First-principles data

[transition-state theory on r2SCAN+rVV10] amorphous SiO₂ containing one OH for every six silicon atoms (simulated as Si₃₆O₇₅H₆), reaction Si-OH + HCl → Si-Cl + H2O of one molecule with one Si-OH bond, at one Si–O–H site with a 124° angle, chosen for a low-energy product, scissile bond 1.62 Å, 4 O on the attacked Si, 1 H and 1 Si on the leaving O (remark: not checked against measurements; the glass is a bond-switching model; no tunnelling or back reaction): pre-exponential factor including the ZPE term at 900 °C (log10 of the value in s⁻¹) = 11.9
[transition-state theory on r2SCAN+rVV10] hydrogenated amorphous silicon carbonitride (SiCN:H) with 39% H (modelled as Si36N22C28H54), reaction Si-H + HCl → Si-Cl + H2 of one molecule with one Si-H bond, at one 1.49 Å bond picked as typical, with the attacked Si bonded to 1 H, 2 N and 1 C, and the leaving H to 1 Si (remark: not checked against measurements; the glass is a bond-switching model; no tunnelling or back reaction): pre-exponential factor including the ZPE term at 25 °C (log10 of the value in s⁻¹) = 14.0, intrinsic rate constant at 400 °C with the molecule in place at the bond (log10 of the value in s⁻¹) = 1.8, reaction rate per bond at 400 °C in equilibrium with a gas reservoir at 1 bar (log10 of the value in s⁻¹) = -3.5, pre-exponential factor including the ZPE term at 400 °C (log10 of the value in s⁻¹) = 13.7, intrinsic rate constant at 900 °C with the molecule in place at the bond (log10 of the value in s⁻¹) = 6.9, reaction rate per bond at 900 °C in equilibrium with a gas reservoir at 1 bar (log10 of the value in s⁻¹) = 0.9
[transition-state theory on r2SCAN+rVV10] amorphous Si4O5N2, reaction Si-O + HF → Si-F + H-O of one molecule with one Si-O bond, at one 1.64 Å bond picked for a low transition state, with the attacked Si bonded to 3 O and 1 N, and the leaving O to 2 Si at an angle of 94° to the bond (remark: not checked against measurements; a learned potential made the glass; no tunnelling or back reaction): pre-exponential factor including the ZPE term at 25 °C (log10 of the value in s⁻¹) = 13.5, intrinsic rate constant at 400 °C with the molecule in place at the bond (log10 of the value in s⁻¹) = 7.9, reaction rate per bond at 400 °C in equilibrium with a gas reservoir at 1 bar (log10 of the value in s⁻¹) = 4.9, pre-exponential factor including the ZPE term at 400 °C (log10 of the value in s⁻¹) = 12.7, intrinsic rate constant at 900 °C with the molecule in place at the bond (log10 of the value in s⁻¹) = 9.7, reaction rate per bond at 900 °C in equilibrium with a gas reservoir at 1 bar (log10 of the value in s⁻¹) = 5.3
[transition-state theory on r2SCAN+rVV10] hydrogenated amorphous silicon carbide (SiC:H) with 42% H (modelled as Si40C44H60), reaction Si-C + HF → Si-F + H-C of one molecule with one Si-C bond, at one 1.92 Å bond picked as typical, with the attacked Si bonded to 4 C, and the leaving C to 2 H and 2 Si at angles of 103°, 109° and 120° to the bond (remark: not checked against measurements; the glass is a bond-switching model; the highest of 2 saddles; no tunnelling or back reaction): pre-exponential factor including the ZPE term at 25 °C (log10 of the value in s⁻¹) = 13.0, intrinsic rate constant at 400 °C with the molecule in place at the bond (log10 of the value in s⁻¹) = 1.5, reaction rate per bond at 400 °C in equilibrium with a gas reservoir at 1 bar (log10 of the value in s⁻¹) = -9.4, pre-exponential factor including the ZPE term at 400 °C (log10 of the value in s⁻¹) = 13.2, intrinsic rate constant at 900 °C with the molecule in place at the bond (log10 of the value in s⁻¹) = 6.5, reaction rate per bond at 900 °C in equilibrium with a gas reservoir at 1 bar (log10 of the value in s⁻¹) = -2.9
[transition-state theory on r2SCAN+rVV10] OSG network (SiCOH) of composition Si₃₂C₁₆O₄₈H₃₂ whose bridging units are 25% CH₂, reaction Si-C + NH3 → Si-NH2 + H-C of one molecule with one Si-C bond, for one representative 1.87 Å Si–C bond, attacked Si coordinated by 2 O and 2 C, leaving C by 2 H and 2 Si, at 109°, 110° and 111° to the breaking bond (remark: not checked against measurements; the glass is a bond-switching model; no tunnelling or back reaction): pre-exponential factor including the ZPE term at 900 °C (log10 of the value in s⁻¹) = 10.5
[transition-state theory on r2SCAN+rVV10] SiO₂ (amorphous, ordinary density, from bond switching), reaction Si-O + NH3 → Si-NH2 + H-O of one molecule with one Si-O bond, single 1.63 Å bond picked for low TS energy, attacked Si 4-fold coordinated by O, leaving O 2-fold coordinated by Si, bond angle at that O 131° (remark: not checked against measurements; the glass is a bond-switching model; no tunnelling or back reaction): pre-exponential factor including the ZPE term at 25 °C (log10 of the value in s⁻¹) = 13.5, intrinsic rate constant at 400 °C with the molecule in place at the bond (log10 of the value in s⁻¹) = 5.1, reaction rate per bond at 400 °C in equilibrium with a gas reservoir at 1 bar (log10 of the value in s⁻¹) = 0.6, pre-exponential factor including the ZPE term at 400 °C (log10 of the value in s⁻¹) = 12.9, intrinsic rate constant at 900 °C with the molecule in place at the bond (log10 of the value in s⁻¹) = 8.3, reaction rate per bond at 900 °C in equilibrium with a gas reservoir at 1 bar (log10 of the value in s⁻¹) = 2.5
[transition-state theory on r2SCAN+rVV10] non-crystalline Al₂SiO₅, reaction Al-O + HF → Al-F + H-O of one molecule with one Al-O bond, one typical site: 1.8 Å bond, attacked Al with 4 O neighbors, leaving O with 1 Si and 2 Al neighbors, angles to the bond 92° and 138° (remark: not checked against measurements; a learned potential made the glass; other bonds change too; rough, as the saddle's unstable mode wasn't resolved; no tunnelling or back reaction): pre-exponential factor including the ZPE term at 25 °C (log10 of the value in s⁻¹) = 13.4, pre-exponential factor including the ZPE term at 400 °C (log10 of the value in s⁻¹) = 13.2, pre-exponential factor including the ZPE term at 900 °C (log10 of the value in s⁻¹) = 13.1
[transition-state theory on r2SCAN+rVV10] organosilicate glass (SiCOH) with CH3/Si = 1 (Si₂₂C₂₂O₃₃H₆₆ model), reaction Si-O + HF → Si-F + H-O of one molecule with one Si-O bond, attack on Si bonded to 3 O and 1 C, cleaving one typical 1.63 Å bond to O that bridges 2 Si at 148° (remark: not checked against measurements; the glass is a bond-switching model; a higher saddle may lie on the way; no tunnelling or back reaction): pre-exponential factor including the ZPE term at 900 °C (log10 of the value in s⁻¹) = 12.3
[transition-state theory on r2SCAN+rVV10] amorphous silicon nitride with excess silicon and 13 at.% incorporated H (SiN:H, simulated as Si₅₂N₅₆H₁₆), reaction Si-N + H2O → Si-OH + H-N of one molecule with one Si-N bond, a single typical 1.71 Å bond between the attacked Si (bound to 4 N) and the leaving N (bound to 3 Si, angles to the bond 105° and 117°) (remark: not checked against measurements; the glass is a bond-switching model; the attacked bond doesn't fully break; no tunnelling or back reaction): pre-exponential factor including the ZPE term at 900 °C (log10 of the value in s⁻¹) = 11.7
[transition-state theory on r2SCAN+rVV10] non-crystalline Si₂N₂O, reaction Si-O + NH3 → Si-NH2 + H-O of one molecule with one Si-O bond, attack on Si bonded to 1 O and 3 N, cleaving one typical 1.61 Å bond to O that bridges 2 Si at 163° (remark: not checked against measurements; a learned potential made the glass; other bonds change too; the highest of 2 saddles; includes the molecule's move from another atom, where it may react more easily; a higher saddle may lie on the way; no tunnelling or back reaction): pre-exponential factor including the ZPE term at 25 °C (log10 of the value in s⁻¹) = 15.2, intrinsic rate constant at 400 °C with the molecule in place at the bond (log10 of the value in s⁻¹) = -13.1, pre-exponential factor including the ZPE term at 400 °C (log10 of the value in s⁻¹) = 14.1, intrinsic rate constant at 900 °C with the molecule in place at the bond (log10 of the value in s⁻¹) = -1.8, pre-exponential factor including the ZPE term at 900 °C (log10 of the value in s⁻¹) = 13.9
[transition-state theory on r2SCAN+rVV10] borophosphosilicate glass with a 3:2:14 molar ratio of boron to phosphorus to silicon (model composition Si₂₈B₆P₄O₇₅), reaction B-O + HF → B-F + H-O of one molecule with one B-O bond, one scissile bond (1.37 Å, chosen for a low TS), attacked B center bound to 3 O, leaving-group O to 1 B and 1 Si at 127° to the scissile bond (remark: not checked against measurements; the glass is a bond-switching model; no tunnelling or back reaction): pre-exponential factor including the ZPE term at 900 °C (log10 of the value in s⁻¹) = 12.1
[transition-state theory on r2SCAN+rVV10] amorphous Hf2Si2O5N2, reaction Hf-O + H2O → Hf-OH + H-O of one molecule with one Hf-O bond, at one 1.96 Å bond picked for a low product, with the attacked Hf bonded to 6 O, and the leaving O to 2 Hf at an angle of 147° to the bond (remark: not checked against measurements; a learned potential made the glass; other bonds change too; the attacked bond doesn't fully break; no tunnelling or back reaction): pre-exponential factor including the ZPE term at 25 °C (log10 of the value in s⁻¹) = 14.4, pre-exponential factor including the ZPE term at 400 °C (log10 of the value in s⁻¹) = 13.5, pre-exponential factor including the ZPE term at 900 °C (log10 of the value in s⁻¹) = 13.3
[transition-state theory on r2SCAN+rVV10] Si₃₀B₈O₇₂ glass (a borosilicate with cation ratio B:Si = 4:15), reaction B-O + H2O → B-OH + H-O of one molecule with one B-O bond, one typical scissile bond of 1.37 Å, first coordination shell of the attacked B: 3 O, of the leaving O: 1 B and 1 Si subtending 130° (remark: not checked against measurements; the glass is a bond-switching model; other bonds change too; no tunnelling or back reaction): pre-exponential factor including the ZPE term at 25 °C (log10 of the value in s⁻¹) = 14.7, intrinsic rate constant at 400 °C with the molecule in place at the bond (log10 of the value in s⁻¹) = 3.5, reaction rate per bond at 400 °C in equilibrium with a gas reservoir at 1 bar (log10 of the value in s⁻¹) = -1.2, pre-exponential factor including the ZPE term at 400 °C (log10 of the value in s⁻¹) = 13.6, intrinsic rate constant at 900 °C with the molecule in place at the bond (log10 of the value in s⁻¹) = 7.4, reaction rate per bond at 900 °C in equilibrium with a gas reservoir at 1 bar (log10 of the value in s⁻¹) = 1.4
[transition-state theory on r2SCAN+rVV10] p-OSG (SiCOH) with 2 CH3 per 3 Si (cell composition Si₂₇C₁₈O₄₅H₅₄), reaction Si-O + HBr → Si-Br + H-O of one molecule with one Si-O bond, attack at the Si of one SiO3C1 unit, 1.64 Å bond picked for low saddle-point energy, leaving O shared by 2 Si with a bridging angle of 133° (remark: not checked against measurements; the glass is a bond-switching model; rough, as the saddle's unstable mode wasn't resolved; no tunnelling or back reaction): pre-exponential factor including the ZPE term at 900 °C (log10 of the value in s⁻¹) = 11.5
[transition-state theory on r2SCAN+rVV10] amorphous SiOC (9 at.% C, no H, modeled as Si₄₂C₁₀O₆₄), reaction Si-C + HF → Si-F + H-C of one molecule with one Si-C bond, local environment of one typical 1.89 Å bond: 2 O and 2 C around the attacked Si, 4 Si around the leaving C, whose remaining bonds make 82°, 112° and 120° with that bond (remark: not checked against measurements; the glass is a bond-switching model; no tunnelling or back reaction): pre-exponential factor including the ZPE term at 900 °C (log10 of the value in s⁻¹) = 12.0
[transition-state theory on r2SCAN+rVV10] non-crystalline SiOCN with 11 atom % H (represented by Si₄₀O₄₀N₁₈C₁₀H₁₄), reaction Si-C + H2 → Si-H + H-C of one molecule with one Si-C bond, at one 1.93 Å bond picked as typical, with the attacked Si bonded to 1 O, 1 N and 2 C, and the leaving C to 4 Si at angles of 102°, 107° and 113° to the bond (remark: not checked against measurements; the glass is a bond-switching model; other bonds change too; no tunnelling or back reaction): pre-exponential factor including the ZPE term at 900 °C (log10 of the value in s⁻¹) = 13.0